Calculated properties

TaSiC2 (P3m1) was studied in GGA-PBEsol, where its incompressibility equals 214 GPa. Within SevenNet-0 (machine-learned potential), La2PbZrO6 (R-3) is found to have an incompressibility of 89 GPa.